Simulation summary

The (111) surface of ZrRu3C (Pm-3m) was studied in r²SCAN, where its vacuum work function equals 5.01 eV.
Within r²SCAN, the (21-30) face of hexagonal Cu4InMn (P63mc) is found to have a vacuum work function of 4.29 eV.
The (10-10) surface of ScHf3 (P63/mmc) was studied in r²SCAN, where its vacuum work function equals 3.55 eV.
The (110) face of orthorhombic Au4In9Nd11 (Cmmm) was studied in r²SCAN, where its vacuum work function equals 2.96 eV.
The (10-11) face of rhombohedral LaMg2Ni9 (R-3m) was studied in r²SCAN, where its vacuum work function equals 3.24 eV.
Within r²SCAN, the (21-30) face of hexagonal Fe3InSi2 (P6/mmm) is found to have a vacuum work function of 4.17 eV.
The (101) face of orthorhombic LiSn2Te3 (Immm) was studied in r2SCAN+rVV10, where its vacuum work function equals 4.80 eV.
Within r²SCAN, the (201) face of tetragonal As2CoLaNi (P4/nmm) (no spin) is found to have a vacuum work function of 3.36 eV.
Within r²SCAN, the (2-1-13) face of rhombohedral RhS6Ti3 (R-3) is found to have a vacuum work function of 5.06 eV.
The (111) face of tetragonal CoCuFe2 (I4/mmm) was studied in r²SCAN, where its vacuum work function equals 4.40 eV.
Within r2SCAN+rVV10, the (311) surface of Sc2OsPt (Fm-3m) is found to have a vacuum work function of 3.57 eV.
The (231) face of tetragonal Mo4Ta (I4/m) was studied in r²SCAN, where its vacuum work function equals 3.91 eV.
Within r²SCAN, the (021) face of monoclinic Ga3Sc5 (C2/m) is found to have a vacuum work function of 3.17 eV.
The (010) face of orthorhombic PtSnTe (Pca21) was studied in r²SCAN, where its vacuum work function equals 5.00 eV.
The (001) face of monoclinic GaMg2Pt2 (C2/c) was studied in r²SCAN, where its vacuum work function equals 3.99 eV.
The (100) surface of rock-salt InAs (Fm-3m) was studied in r²SCAN, where its vacuum work function equals 4.70 eV. Measurements on InAs (zincblende, F-43m) find a work function of 4.55 eV.
Within r²SCAN, the (20-21) face of hexagonal Fe3GaGe2 (P6/mmm) is found to have a vacuum work function of 4.47 eV.
Within GGA-PBEsol, the (131) face of orthorhombic B6Cr2V3 (Cmmm) (no spin) is found to have a vacuum work function of 4.88 eV.
Within r²SCAN, the (041) face of orthorhombic BaMg4Si2 (Cmmm) is found to have a vacuum work function of 2.90 eV.
The (100) face of monoclinic Ba4O40Ta25 (P2/m) was studied in r²SCAN, where its vacuum work function equals 2.89 eV.
Within r2SCAN+rVV10, the (110) face of tetragonal Cu2Sb2Sr (P4/nmm) is found to have a vacuum work function of 3.93 eV.
The (130) surface of Y3Cu2Ga9 (Immm) was studied in r²SCAN, where its vacuum work function equals 4.07 eV.
Within r²SCAN, the (001) face of orthorhombic Fe3ScSi2 (Pmmn) is found to have a vacuum work function of 3.25 eV.
The (10-10) face of hexagonal HfReSi (P-62m) was studied in r²SCAN, where its vacuum work function equals 4.24 eV.